| Crystal | Symmetry | System | Method | Remark | Result |
|---|---|---|---|---|---|
| orthorhombic GaAl₅P₆ | #25 | - | PET-OMAD-S (machine-learned potential) | without LO-TO splitting | ω_max(Γ) 449 1/cm |
| orthorhombic ZrPtPdZn | #44 | - | WC | - | N(E) within ~0.2 eV of EF 0.591 states/eV per atom; mean Fermi speed 4.849 10⁵ m/s |
| monoclinic Hf₂ZrTe₃S₂Se | #8 | - | r2SCAN+D3(BJ)-ATM | - | N(E) within ~0.4 eV of EF 0.167 states/eV per atom; mixing energy relative to Hf₂ZrS₅Se and Hf₂ZrTe₅Se in the Cm structure 12.90 meV/atom |
| tetragonal BaPdSnSi₂ | #107 | - | DFT-r2SCAN | - | atomic volume 22.5 Å³/atom |
| TaNbW2 | P2/m | - | r2SCAN+SOC | - | formation energy from the elements -0.05 eV atom⁻¹ |
| CdSnTeO6 | P312 | - | DFT-r2SCAN | - | atomic volume 12.9 Å³/atom |
| tetragonal Ge₂Si | #119 | - | DFT-r2SCAN | - | a 3.951 Å; lattice constant c 16.76 Å; theoretical density 4.402 g/cm^3; mean nearest-neighbour (NN) spacing 2.412 Å |
| tetragonal KHI₂ | #140 | - | r2SCAN+D4 | - | computed minimum direct band gap 4.300 eV |
| orthorhombic YRuCu | #74 | - | r2SCAN+SOC | - | formation energy from the elements -0.30 eV atom⁻¹ |
| Li2MgTiSe4 | I-4 | - | DFT-HSE06 | - | theoretical density 3.348 g/cm^3; mean nearest-neighbour (NN) spacing 2.460 Å; a 5.937 Å; lattice constant c 11.31 Å; ⟨d⟩ from the Ti site to its 4 NNs 2.386 Å |
| orthorhombic Ca₃SeSi₂C | #65 | - | DFT-r2SCAN | - | theoretical density 2.301 g/cm^3; mean nearest-neighbour (NN) spacing 2.368 Å; a 6.024 Å; cell parameter along the b axis 12.77 Å; lattice constant c 5.015 Å; avg. NN distance (C) 1.757 Å |
| rhombohedral Cu₄SnP₁₀ | #160 | - | DFT-PBEsol | - | lowest optical phonon frequency at Γ (imaginary shown as negative) 60.24 1/cm; lattice thermal conductivity at room temperature, averaged over x, y and z 2.403 W/mK; phonon thermal conductivity κph in the plane normal to c at room temperature 2.119 W/mK; lattice thermal conductivity κL along c at room temperature 2.972 W/mK; average lattice thermal conductivity of the isotopically pure crystal at room temperature 2.420 W/mK |
| tetragonal VSe₄ | #124 | using the NbSe₄ cell parameters | DFT-r2SCAN | - | mean nearest-neighbour (NN) spacing 2.608 Å; ⟨d⟩ from the V site to its 8 NNs 2.608 Å |
| tetragonal Rb₂MgSiS₄ | #121 | - | r2SCAN+D3(BJ)-ATM+SOC | - | computed E_gap 4.34 eV |
| monoclinic IrMnTe₄ | #10 | - | r2SCAN+rVV10 | - | N(E) within ~0.2 eV of EF 0.423 states/eV per atom; spin polarization around the Fermi energy 3.72 %; largest local magnetic moment (spin contribution) 3.690 μ_B |
| Mg2Si | Fm-3m | +1% biaxial strain in the (111) plane | PBEsol+D3(BJ) | - | lowest optical phonon frequency at Γ (imaginary shown as negative) 281.9 1/cm |